Simulation summary

We ran GGA-PBEsol on Ge5SnN8 (space group I-4) and found that its Debye temperature from elastic constants is 547.9 K.
When a freestanding sheet of SnGeS₄ (on the lattice of SnGeSe4) is calculated with GGA-PBE, the mean distance to the closest neighbouring atom is 2.524 Å, the vertical height h between the lowest and highest atoms is 2.782 Å and the S-site bond length averaged over the 3 nearest neighbours is 2.571 Å.
When Zn₃S₂Se (space group P3m1, #156) (+2.4% biaxial strain in the (11-20) plane) is calculated with DFT-LDA, the electron band mass is 0.11 m_0.
When the strontium zinc antimonide SrZn₂Sb₂ (space group P3̄m1, #164) is calculated with MS2, the near-Fermi-level density of states (DOS, window half-width ≈ 0.2 eV) is 0.034 states/eV per atom.
We ran rev-vdW-DF2 on PtMoS4 (space group P2/m) (at 0.5 GPa) and found that its cell volume per atom is 18 Å³/atom.
We ran GGA-PBE on Hg₅Se₂Te₃ (space group I4̄m2, #119) (remark: without LO-TO splitting) and found that its highest Γ-point phonon frequency is 143 cm-1.
When the niobium zirconium nitride NbZrN₂ (space group P6̄m2, #187) is calculated with PW91, the near-Fermi-level density of states (DOS, window half-width ≈ 0.2 eV) is 0.392 states/eV per atom and the ⟨vF⟩ is 4.159 10⁵ m/s.
We ran r²SCAN on Na2La2Ti3O10 (space group I4/mmm) and found that its electron band mass is 0.63 m_0.